First-principles data

r²SCAN gives BaPd2As2 (C2/m) a magnetization M of 0.00 Bohr magnetons per atom.
GGA-PBE predicts that EuO (Fm-3m) has a magnetization M of 3.48 Bohr magnetons per atom. In experiments on it, the saturation moment per atom is 3.4 μB (ground state).